Computed values

- clean diamond(001)-2×1, neutral S atom on C's site, A = 1.01 nm² per surface cell: r2SCAN+rVV10 (remark: a carrier lies partly on the slab's underside; its electronic state is in doubt; the reference's carrier lies at the surface, so it depends on that one's depth) mean sulfur–host bond length in the third atomic layer between the dimer rows 1.75 Å, mean S–host bond distance at a third-layer site beneath a dimer row 1.73 Å, mean bond length of S to its host neighbors in the fourth layer, inter-row site 1.75 Å, mean sulfur–host bond length in the fourth atomic layer under a dimer row 1.70 Å, d_avg of the S–host bonds with S in atomic layer 6 1.70 Å, mean S–host bond length in the ninth atomic layer 1.71 Å
- bare Ge(001)-2×1 surface, neutral S atom on Ge's site, A = 1.28 nm² per surface cell: r2SCAN+rVV10 (remark: includes a rearrangement of the surface) mean sulfur–host bond length in the fourth atomic layer under a dimer row 2.41 Å
- H-covered Si(001)-2×1, strained by +3.0% in its plane, neutral S atom on Si's site, A = 2.51 nm² per surface cell: r2SCAN+rVV10 (remark: includes a rearrangement of the surface) average S–host bond length for S in the second atomic layer 2.30 Å, mean sulfur–host bond length in the third atomic layer between the dimer rows 2.39 Å, mean bond length of S to its host neighbors in the fourth layer, inter-row site 2.39 Å